First-principles data

HBr adsorbed on hydroxylated monoclinic ZrO2(001) with 7.5 × 10¹⁴ bridging OH per cm² (non-dissociative adsorption, θ = 0.93 nm⁻²) was studied in r2SCAN+rVV10 (remark: at best metastable, as a reacted form is lower in r2SCAN+rVV10), where its shortest H-bond distance r(H···O), adsorbate Br-H donor equals 1.75 Å and its largest Δd(Br-H) on adsorption equals 0.054 Å. Within r2SCAN+rVV10, NH2 adsorbed on α-cristobalite SiO2(101) with 4.9 NH2 per nm² (non-dissociative adsorption, θ = 0.61 nm⁻²) (remark: the surface is metastable, as it has a lower form) is found to have a smallest H-acceptor separation among surface-donated N-H···N hydrogen bonds of 2.33 Å and a largest Δd(N-H) on adsorption of 0.002 Å. HNMe2 adsorbed on GaN(10-10), with one NH2 on each top Ga and one H on each top N (non-dissociative adsorption, θ = 1.01 nm⁻²) was studied in r2SCAN+rVV10, where its shortest N-H···N hydrogen bond length, from the adsorbate's H to the acceptor equals 2.10 Å and its largest Δd(N-H) on adsorption equals 0.010 Å. SiMe3Cl adsorbed on GaAs(110), with one OH on each top Ga and one H on each top As (coverage 0.74 per nm², intact) was studied in r2SCAN+rVV10 (remark: the surface is metastable, as it has a lower form; at best metastable, as a reacted form is lower in r2SCAN+rVV10), where its O-H(surf)···Cl hydrogen bond length (shortest, H···Cl) equals 2.50 Å and its largest Δd(Si-Cl) on adsorption equals 0.040 Å. 2,2,6,6-tetramethyl-3,5-heptanedione (enol) adsorbed on hydroxylated anatase TiO2(001), with 4.7 terminal OH per nm² (non-dissociative adsorption, θ = 0.39 nm⁻²) was studied in r2SCAN+rVV10 (remark: the real surface's reconstruction is left out), where its smallest H-acceptor separation among surface-donated O-H···O hydrogen bonds equals 1.63 Å, its largest Δd(O-H) on adsorption equals -0.019 Å, its largest Δd(C-O) on adsorption equals 0.011 Å and its largest adsorption-induced change in C-C bond length equals -0.010 Å. Within r2SCAN+rVV10, O3 on chlorinated α-Al2O3(0001) (5.1 nm⁻² terminal Cl, 5.1 nm⁻² bridging OH) (non-dissociative adsorption, θ = 0.73 nm⁻²) is found to have a smallest H-acceptor separation among surface-donated O-H···O hydrogen bonds of 1.76 Å and a largest adsorption-induced change in O-O bond length of 0.026 Å. ZrCp(NMe2)3 adsorbed on hydroxylated β-Ga2O3(010), with 5.8 terminal OH and 5.8 bridging OH per nm² (coverage 0.73 per nm², intact) was studied in r2SCAN+rVV10, where its O-H(surf)···N hydrogen bond length (shortest, H···N) equals 1.74 Å, its largest Δd(Zr-C) on adsorption equals -0.088 Å, its largest Δd(Zr-N) on adsorption equals 0.069 Å and its largest Δd(C-N) on adsorption equals 0.012 Å. HBr adsorbed on the β-Si3N4(0001) surface bearing 6.0 Cl and 6.0 NH groups per nm² (non-dissociative adsorption, θ = 0.67 nm⁻²) was studied in r2SCAN+rVV10, where its shortest H-bond distance r(H···Cl), adsorbate Br-H donor equals 2.59 Å and its largest Δd(Br-H) on adsorption equals 0.006 Å. Within r2SCAN+rVV10, acetic acid adsorbed on AlN(0001), with OH on three in four of the top Al atoms and H2O on the rest (coverage 1.00 per nm², intact) (remark: the slab has an unscreened polarization field; the surface is metastable, as it has a lower form; at best metastable, as a reacted form is lower in r2SCAN+rVV10) is found to have a shortest O-H···O hydrogen bond length, from the adsorbate's H to the acceptor of 1.43 Å, a largest Δd(O-H) on adsorption of 0.088 Å, a largest Δd(C-O) on adsorption of -0.060 Å and a largest Δd(C-H) on adsorption of -0.004 Å. ZrCp(NMe2)3 adsorbed on hydroxylated rutile SnO2(110), with 4.7 terminal OH and 4.7 bridging OH per nm² (coverage 0.78 per nm², intact) was studied in r2SCAN+rVV10 (remark: the gap nearly closes, so it's sensitive to the cell and method; at best metastable, as a reacted form is lower in r2SCAN+rVV10), where its O-H(surf)···N hydrogen bond length (shortest, H···N) equals 1.99 Å, its largest Δd(Zr-C) on adsorption equals -0.053 Å, its largest Δd(Zr-N) on adsorption equals 0.043 Å and its largest Δd(C-N) on adsorption equals 0.016 Å.